Calculated properties

formula & method & remark & energy of oxygen in the adsorbed state [eV] \\
\hline
+2% strained Os(0001) at 100 Pa and 38 °C & RPBE & counted from water less hydrogen & -0.20 \\
Cu/Ru(0001) under −1% strain at 200 °C and 100 Pa & RPBE & counted from water less hydrogen & 0.78 \\
Os3Au/Os(0001) (ε = −1.5%, T = 70 °C, p = 10000 Pa) & VASP (RPBE) & counted from water less hydrogen & -0.06 \\
Ru3Os on Os(0001) at 50 °C and 1000 Pa & RPBE & counted from water less hydrogen & -0.19 \\
Pt/Ir/Ru(0001) (ε = −0.6%, T = 300 °C, p = 10000 Pa) & RPBE & counted from water less hydrogen & 2.23 \\
Os3Ir/Ru(0001), 300 °C, 100 Pa & our DFT code (PBE) & counted from water less hydrogen & -0.15 \\
Pt/Rh(111) under +0.5% strain at 180 °C and 10000 Pa & RPBE & counted from water less hydrogen & 1.98 \\
Pt(111) at −2% strain, 170 °C, 1000 Pa & our DFT code (PBE) & counted from water less hydrogen & 1.36 \\
Os/Ru(0001) under +2% strain at 275 °C and 10000 Pa & RPBE & counted from water less hydrogen & -0.21 \\
Cu3Au/Cu(111) at −1% strain, 150 °C, 100 Pa & our DFT code (PBE) & counted from water less hydrogen & 1.50 \\
Rh/Ir(111) under +2% strain at 100 °C and 100 Pa & our DFT code (PBE) & counted from water less hydrogen & 0.67 \\
−2% strained Rh(111) at 10000 Pa and 150 °C & VASP (RPBE) & counted from water less hydrogen & 0.77 \\